Calculated properties

Ca6Zn5Ga in Cmmm, #65, neutral missing Ca atom (VCa) (next to 1 Ga and 7 Zn), 36-atom supercell / r²SCAN / density of states within about 0.4 eV of the Fermi level 0.577 states/eV per atom
La2YCu3O6 in C2/m, #12 / GGA-PBEsol / formation energy -2.38 eV per atom
Ba2NbMoO6 in Fm-3m, Sc substituting for Mo, 1 in 4 / GGA-PBEsol / density of states within about 0.4 eV of the Fermi level 0.273 states/eV per atom / spin polarisation near the Fermi level 17.51 % / net spin moment of the cell 4.771 μB / largest spin moment on one atom 0.817 μB
MoVPt2Se8 in P2, #3, neutral missing Pt atom (Va(Pt)) (site 1 of 2), 24-atom supercell / HSE06 (remark: doubtful: a missing or small moment may come from starting with too little spin, or none) / largest spin moment on one atom 0.011 μB
BaLa2O4 in Cmcm, neutral Ba interstitial, 28-atom cell, from the pure elements / r2SCAN+D3(BJ) / formation energy 5.13 eV
CsRbNiCl5 in Imm2 / WC / largest spin moment on one atom 0.649 μB
BaZrO3(11-20) surface in R-3c, #167, 8.9 Å thin film / r²SCAN / ionization potential 6.11 eV
Zn4O3S(100) surface in I-42m, #121, 9.6 Å thin film / HSE12s / calculated smallest direct gap 1.180 eV
Y2CuGeBi in P63/mmc, #194, neutral missing Cu atom (VCu), 30-site supercell, all Δμ = 0 relative to the elemental phases / HSE06 (remark: doubtful: it includes the strain energy of another functional's geometry) / formation energy 0.97 eV
CuHgF5 in P-1, #2, neutral Hg-on-Cu antisite (HgCu), 28-site supercell, all Δμ = 0 relative to the elemental phases / SevenNet-l3i5 (machine-learned potential) / formation energy 1.03 eV
ordered Sr1.5Ca0.5CuSb in P-4m2, #115 / r²SCAN / transverse speed of sound in a polycrystal 2.201 km/s / elastic Debye temperature 236.8 K
Li8S3O in Pm-3m, #221 / AM05 / volume 13.4 Å³ per atom
Sc2In2AlGa2N7 in Cm, #8 / BEEF-vdW (remark: doubtful) / hole mass (harmonic mean over directions) 0.944 m_e
Hf2Ti2SnS10 in C2/m, #12, ultrathin sheet, layer count 1 / r2SCAN+D3(BJ) / ionization potential 6.61 eV
V4ZnC2S in P-6m2, (11-20) surface, 7.5 Å film / LDA (remark: doubtful: it includes the strain energy of another functional's geometry) / surface energy 2.77 J/m²
In4GaN5 in R3m, neutral N vacancy (site 1 of 5), 30-atom cell, from the pure elements / r2SCAN+D3(BJ) / formation energy 1.83 eV
Y2CoAl4Ge2, (001) film, about 10 Å thick (on the ordered crystal's own axes), with La for the outermost Y / GGA-PBEsol / work function 2.38 eV
GeBi2Te4 in R-3m, #166, Nb substituting for Bi (NbBi), 1/8 substitution / vdW-DF-C09 / net spin moment of the cell 2 μB / largest spin moment on one atom 1.551 μB
Ca2Ti2SnO8(110) surface in C2/m, #12, 5.3 Å thin film / HSE06 / calculated smallest direct gap 4.965 eV
wurtz-kesterite Ag2ZnSiS4, I substituting for S (IS) (site 4 of 4), 1/16 substitution / r2SCAN0 / calculated widest gap near the Fermi level 1.795 eV / calculated gap between filled and empty levels 1.780 eV / net spin moment of the cell 1 μB / largest spin moment on one atom 0.280 μB [lab value: undoped Ag2ZnSiS4 (Pc): optical gap 3.28 eV]
Y2Rh2Zn(010) surface in Immm, #71, 5.8 Å thin film / r2SCAN+D3(BJ) / work function 3.50 eV
Fe2ZnAl in P4/mmm, neutral Zn-on-Fe antisite, 32-atom cell / r²SCAN (remark: doubtful) / net spin moment of the cell 36.24 μB
Ga2Te3 in I41md, Si substituting for Ga, 1 in 12 / GGA-PBEsol / substitution energy 1.35 eV
Cu7Zn in Fm-3m, #225, neutral interstitial C (C(i)), 32-site supercell, μ_Cu at the Cu-rich limit / r2SCAN+D3(BJ) / formation energy 2.74 eV
IrRhAl4 in C2/m, #12 / MACE-MPA-0 (machine-learned potential) (remark: without LO-TO splitting) / highest zone-center phonon frequency 418 cm⁻¹
high-temperature BaGeO3(100) surface, 9.1 Å thin film / r²SCAN / ionization potential 5.61 eV
Ca2Zn3Al in Cm / HSE06 (remark: doubtful: it includes the strain energy of another functional's geometry) / formation energy -0.28 eV per atom
TiNbSi4(100) surface in C2/m, #12, 20.4 Å thin film / LDA (remark: doubtful: it includes the strain energy of another functional's geometry) / surface energy 1.80 J/m²
Ba2MgSn6(11-20) surface in P-3m1, #164, 6.9 Å thin film / GGA-PBEsol / work function 3.86 eV
PtAg3, (11-20) surface slab, ~8 Å slab cut parallel to {110} of the cubic parent structure, with Au occupying the outermost Ag sites / GGA-PBEsol (remark: doubtful) / density of states within about 0.2 eV of the Fermi level 0.429 states/eV per atom
ordered Mg0.5Zn0.5Se in P3m1, #156, neutral missing Se atom (VSe) (site 4 of 6), 36-site supercell, all Δμ = 0 relative to the elemental phases / PBEsol+D3(BJ) (remark: doubtful: it includes the strain energy of another functional's geometry) / formation energy 3.91 eV
SrAuSi in P63/mmc, neutral Si-on-Au antisite, 24-atom cell / GGA-PBEsol (remark: doubtful) / density of states within about 0.4 eV of the Fermi level 0.443 states/eV per atom